With BEEF-vdW on rev-vdW-DF2 geometries, we obtain for an ordered monolayer of the thiol C11H25NS (R-SH → RS* + H*, R = 11-aminoundecyl, H* on a surface anion) on bare monoclinic ZrO2(-111) (remark: this kind of calculation missed its lab check; at one density or more, protons moved, so the layer isn't quite the equation's product) an energetically most favourable coverage on a per-molecule basis, of 2.25 and 4.51 of 2.25 molecules/nm².
With rev-vdW-DF2, we obtain for an ordered monolayer of the carboxylic acid C7H6O2 (R-COOH → RCOO* + ½ H2, R = phenyl) on (111) face of bare gold (remark: this kind of calculation missed its lab check; without the herringbone reconstruction) a packing density with the lowest energy per molecule among 3.43, 3.92 and 4.58 of 4.58 molecules/nm².
Calculations on an ordered monolayer of the phosphonic acid C12H24F3O3P (R-PO(OH)2 → RPO3H* + H*, R = 12,12,12-trifluorododecyl, H* on a surface anion) on bare AlN(10-10) with rev-vdW-DF2 (remark: this kind of calculation missed its lab check; at one density or more, protons moved, so the layer isn't quite the equation's product; at one density or more, the molecules pull a cation off the surface, and may etch it) yield a packing density with the lowest energy per molecule among 2.59, 3.24 and 4.32 of 3.24 molecules/nm².
With r2SCAN+rVV10 on rev-vdW-DF2 geometries, we obtain for an ordered monolayer of the alcohol C12H26O (R-OH → RO* + ½ H2, R = dodecyl) on (110) face of bare tantalum (remark: this kind of calculation missed its lab check) a packing density with the lowest energy per molecule among 3.72, 4.35 and 5.21 of 3.72 molecules/nm².
Calculations on an ordered monolayer of C6H6O (R-OH → RO* + H*, R = phenyl, H* on a surface anion) on bare anatase TiO2(101) slab with rev-vdW-DF2 (remark: this kind of calculation missed its lab check) yield a packing density with the lowest energy per molecule among 2.58, 3.45 and 5.17 of 3.45 molecules/nm².
With BEEF-vdW on rev-vdW-DF2 geometries, we obtain for an ordered monolayer of the thiol C18H38S (R-SH → RS* + H*, R = octadecyl, H* on a surface anion) on bare tetragonal SrTiO3(001), TiO2-ended (remark: this kind of calculation missed its lab check; at one density or more, protons moved, so the layer isn't quite the equation's product) an energetically most favourable coverage on a per-molecule basis, of 3.3 and 4.95 of 4.95 molecules/nm².
Calculations on an ordered monolayer of the carboxylic acid C9H18O2 (R-COOH → RCOO* + H*, R = octyl, H* on a surface anion) on bare β-Ga2O3(010) with r2SCAN+rVV10 on rev-vdW-DF2 geometries (remark: this kind of calculation missed its lab check) yield a packing density with the lowest energy per molecule among 1.46, 2.91 and 4.37 of 1.46 molecules/nm².
With optB88-vdW on rev-vdW-DF2 geometries, we obtain for an ordered monolayer of the phosphonic acid C12H27O3P (R-PO(OH)2 → RPO3H* + ½ H2, R = dodecyl) on adsorbate-free θ-phase TaN(0001) with Ta as the top layer (remark: this kind of calculation missed its lab check; at one density or more, a head's P has sunk onto the metal, so it's no plain phosphonate; at one density or more, a packing with broken molecules is lower, so the layer may not last; at one density or more, a proton has passed between the heads, so the equation gives their average form; at one density or more, a packing that reacted further is lower, so the layer may not last) a packing density with the lowest energy per molecule among 3.36, 3.84 and 4.48 of 3.84 molecules/nm².
Calculations on an ordered monolayer of the thiol C8H18S (R-SH → RS* + ½ H2, R = octyl) on clean TiN(100) surface with optB88-vdW on rev-vdW-DF2 geometries (remark: this kind of calculation missed its lab check) yield a packing density with the lowest energy per molecule among 3.2, 3.74 and 4.48 of 3.20 molecules/nm².
Calculations on an ordered monolayer of the thiol C12H26S (R-SH → RS* + ½ H2, R = dodecyl) on clean TiC(100) surface with r2SCAN+rVV10 on rev-vdW-DF2 geometries (remark: this kind of calculation missed its lab check) yield a packing density with the lowest energy per molecule among 3.57, 4.29 and 5.36 of 3.57 molecules/nm².
With r2SCAN+rVV10 on rev-vdW-DF2 geometries, we obtain for an ordered monolayer of the alcohol C4H10O (R-OH → RO* + H*, R = butyl, H* on a surface anion) on clean RuO2(110) surface (remark: this kind of calculation missed its lab check; r2SCAN+rVV10's magnetism here may be an artefact; at one density or more, protons moved, so the layer isn't quite the equation's product; at one density or more, without spin, though the layer may be magnetic) a packing density with the lowest energy per molecule among 2.55, 3.4 and 5.1 of 2.55 molecules/nm².
With rev-vdW-DF2, we obtain for an ordered monolayer of the phosphonic acid C8H19O3P (R-PO(OH)2 → RPO3H* + ½ H2, R = octyl) on (0001) face of bare rhenium (remark: this kind of calculation missed its lab check) a packing density with the lowest energy per molecule among 3.81, 4.36 and 5.08 of 5.08 molecules/nm².
Calculations on an ordered monolayer of the carboxylic acid C8H8O2 (R-COOH → RCOO* + H*, R = benzyl, H* on a surface anion) on bare rutile SnO2(110) with optB88-vdW on rev-vdW-DF2 geometries (remark: this kind of calculation missed its lab check; sensitive to the slab's thickness; at one density or more, not every molecule is bonded to the surface; at one density or more, protons moved, so the layer isn't quite the equation's product) yield a packing density with the lowest energy per molecule among 2.33, 3.11 and 4.66 of 2.33 molecules/nm².
Calculations on an ordered monolayer of the phosphonic acid C6H6F9O3P (R-PO(OH)2 → RPO3H* + ½ H2, R = 1H,1H,2H,2H-perfluorohexyl) on (111) face of bare iridium with rev-vdW-DF2 (remark: this kind of calculation missed its lab check) yield a packing density with the lowest energy per molecule among 2.24, 2.62 and 3.14 of 3.14 molecules/nm².
With BEEF-vdW on rev-vdW-DF2 geometries, we obtain for an ordered monolayer of the alkyne C14H26 (R-C≡CH → RCC* + ½ H2, R = dodecyl) on (111) face of bare aluminum (remark: this kind of calculation missed its lab check) a packing density with the lowest energy per molecule among 3.63, 4.15 and 4.84 of 3.63 molecules/nm².
Calculations on an ordered monolayer of the alcohol C12H26O (R-OH → RO* + ½ H2, R = dodecyl) on bare Co(0001) with rev-vdW-DF2 (remark: this kind of calculation missed its lab check) yield a packing density with the lowest energy per molecule among 3.81, 4.76 and 5.44 of 4.76 molecules/nm².
With r2SCAN+rVV10 on rev-vdW-DF2 geometries, we obtain for an ordered monolayer of the phosphonic acid C6H2F5O3P (R-PO(OH)2 → RPO3H* + ½ H2, R = pentafluorophenyl) on bare Ru(0001) (remark: this kind of calculation missed its lab check) a packing density with the lowest energy per molecule among 2.65, 3.17 and 3.97 of 3.97 molecules/nm².
With BEEF-vdW on rev-vdW-DF2 geometries, we obtain for an ordered monolayer of the thiol C12H26S (R-SH → RS* + ½ H2, R = dodecyl) on (111) face of bare palladium (remark: this kind of calculation missed its lab check; r2SCAN+rVV10's magnetism here may be an artefact) a packing density with the lowest energy per molecule among 3.81, 4.36 and 5.09 of 3.81 molecules/nm².
With optB88-vdW on rev-vdW-DF2 geometries, we obtain for an ordered monolayer of the phosphonic acid C6H2F5O3P (R-PO(OH)2 → RPO3H* + H*, R = pentafluorophenyl, H* on a surface anion) on bare (0001) surface of α-Al2O3 (remark: this kind of calculation missed its lab check; at one density or more, protons moved, so the layer isn't quite the equation's product; at one density or more, includes a rearrangement of the surface) a packing density with the lowest energy per molecule among 2.04, 2.56 and 3.41 of 2.56 molecules/nm².
With rev-vdW-DF2, we obtain for an ordered monolayer of the phosphonic acid C18H39O3P (R-PO(OH)2 → RPO3H* + ½ H2, R = octadecyl) on (0001) face of bare titanium (remark: this kind of calculation missed its lab check; r2SCAN+rVV10's magnetism here may be an artefact; at one density or more, without spin, though the layer may be magnetic; at one density or more, a packing that reacted further is lower, so the layer may not last; at one density or more, a packing with broken molecules is lower, so the layer may not last) a packing density with the lowest energy per molecule among 3.37, 3.85 and 4.49 of 4.49 molecules/nm².
With BEEF-vdW on rev-vdW-DF2 geometries, we obtain for an ordered monolayer of the sulfonic acid C12H26O3S (R-SO3H → RSO3* + ½ H2, R = dodecyl) on bare NiAl(110) (remark: this kind of calculation missed its lab check) an energetically most favourable coverage on a per-molecule basis, of 3.46 and 4.33 of 3.46 molecules/nm².
With optB88-vdW on rev-vdW-DF2 geometries, we obtain for an ordered monolayer of the phosphonic acid C8H19O3P (R-PO(OH)2 → RPO3H* + ½ H2, R = octyl) on clean ZrN(100) surface (remark: this kind of calculation missed its lab check) a packing density with the lowest energy per molecule among 3.18, 3.82 and 4.77 of 4.77 molecules/nm².
With rev-vdW-DF2, we obtain for an ordered monolayer of the alcohol C18H38O (R-OH → RO* + ½ H2, R = octadecyl) on bare Cu(100) (remark: this kind of calculation missed its lab check) a packing density with the lowest energy per molecule among 3.94, 4.51 and 5.26 of 4.51 molecules/nm².
Calculations on an ordered monolayer of the silanetriol C10H7F17O3Si (O-H* + R-Si(OH)3 → O-Si(OH)2R* + H2O, R = 1H,1H,2H,2H-perfluorodecyl) on α-quartz SiO2(10-10) with 7.6 vicinal silanols per nm² with r2SCAN+rVV10 on rev-vdW-DF2 geometries (remark: this kind of calculation missed its lab check; the silanes aren't cross-linked) yield an energetically most favourable coverage on a per-molecule basis, of 2.55 and 3.82 of 3.82 molecules/nm².